{"compound": "Na₂AgMoCl₆", "space_group": "P3̄1c, #163", "method": "r²SCAN+rVV10", "heat of formation [eV/atom]": -1.48}
{"compound": "AgPt₂SeS₂", "space_group": "C2/m, #12", "method": "r²SCAN+rVV10", "heat of formation [eV/atom]": -0.39}
{"compound": "CrB", "space_group": "Pnma", "method": "r2SCAN", "heat of formation [eV/atom]": -0.39, "measured": "CrB (orthorhombic, Cmcm): formation enthalpy -78.9 kJ/mol (298 K)"}
{"compound": "Ce2Ho3Pa3O16", "space_group": "P-4m2", "method": "HSE06", "heat of formation [eV/atom]": -3.79}
{"compound": "Sr3N2H4", "space_group": "C2/m", "method": "r2SCAN", "heat of formation [eV/atom]": -0.72}
{"compound": "Ni₄Pt₃", "space_group": "R3̄m, #166", "method": "r2SCAN", "heat of formation [eV/atom]": -0.03}
{"compound": "sarcopside-type Ni₃(PO₄)₂", "space_group": "P2₁/c, #14", "method": "r²SCAN+U", "heat of formation [eV/atom]": -2.00}
{"compound": "Ge₃₉TcTe₈Se₃₂", "space_group": "P1, #1", "method": "r2SCAN", "heat of formation [eV/atom]": -0.12}
{"compound": "TaWGaB₂", "space_group": "Pmmn, #59", "method": "r2SCAN", "heat of formation [eV/atom]": -0.45}
{"compound": "Ta₃Re₂", "space_group": "I4/mmm, #139", "method": "r2SCAN", "heat of formation [eV/atom]": -0.46}
{"compound": "Ta2Si", "space_group": "I4/mcm", "method": "r²SCAN+rVV10", "heat of formation [eV/atom]": -0.62, "measured": "formation enthalpy -30.7 kcal/mol (tetragonal)"}
{"compound": "Pt₄CuAl", "space_group": "Cm, #8", "method": "LDA", "heat of formation [eV/atom]": -0.49}
{"compound": "Ba₈Sn₃Sb₄O₂₄", "space_group": "Cmmm, #65", "method": "r2SCAN", "heat of formation [eV/atom]": -2.37}
{"compound": "Bi₃PtGe₂O₁₁", "space_group": "Pnnn, #48", "method": "r2SCAN", "heat of formation [eV/atom]": -1.35}
{"compound": "Zr₇RhInAl", "space_group": "P4/mmm, #123", "method": "r2SCAN", "heat of formation [eV/atom]": -0.39}
{"compound": "In2AsO4I", "space_group": "P-1", "method": "r²SCAN+rVV10", "heat of formation [eV/atom]": -1.49}
{"compound": "Zr₁₅WO₉N₁₆", "space_group": "R3, #146", "method": "PBEsol", "heat of formation [eV/atom]": -2.17}
{"compound": "Ag8In8SbTe7S7At", "space_group": "P1", "method": "HSEsol", "heat of formation [eV/atom]": -0.39}
{"compound": "Ra2CdO3", "space_group": "C2/c", "method": "r²SCAN+rVV10", "heat of formation [eV/atom]": -2.20}
{"compound": "BiTa₃Sb₁₂O₃₂", "space_group": "P1, #1", "method": "r2SCAN", "heat of formation [eV/atom]": -1.79}
{"compound": "GeSb₂Te₄", "space_group": "R3m, #160", "method": "r²SCAN+rVV10", "heat of formation [eV/atom]": -0.10, "measured": "GeSb2Te4 (layered tetradymite-like, R-3m): formation enthalpy -79.14 kJ/mol (298 K, silver-saturated, extrapolated from 455-505 K, EMF of galvanic cells)"}
{"compound": "Ta₆Au₃N₂", "space_group": "C2/m, #12", "method": "r2SCAN", "heat of formation [eV/atom]": -0.55}
{"compound": "MoGa₆Al₇Sb₆As₇O", "space_group": "P1, #1", "method": "r²SCAN+rVV10", "heat of formation [eV/atom]": -0.34}
{"compound": "CaPt₂Al₂", "space_group": "I4/mmm, #139", "method": "r2SCAN", "heat of formation [eV/atom]": -0.96}
{"compound": "NaCu3Re4O12", "space_group": "Im-3", "method": "r2SCAN", "heat of formation [eV/atom]": -1.38}
{"compound": "Na₃Ni₂O₆", "space_group": "C2/m, #12", "method": "r2SCAN", "heat of formation [eV/atom]": -1.19}
{"compound": "Sr₃RhPt₂Sn₃", "space_group": "P6̄2m, #189", "method": "r2SCAN", "heat of formation [eV/atom]": -0.83}
{"compound": "LaTa₂Ru₃", "space_group": "R3m, #160", "method": "r2SCAN", "heat of formation [eV/atom]": -0.07}
{"compound": "MnRhPo", "space_group": "F4̄3m, #216", "method": "r2SCAN", "heat of formation [eV/atom]": -0.24}
{"compound": "InMoF₆", "space_group": "R3̄, #148", "method": "HSE06", "heat of formation [eV/atom]": -2.60}
{"compound": "CaAu₂ZrO₄", "space_group": "P2/c, #13", "method": "r2SCAN", "heat of formation [eV/atom]": -2.23}
{"compound": "Ag₂Nb₁₃S₂₄", "space_group": "P3m1, #156", "method": "r2SCAN", "heat of formation [eV/atom]": -1.21}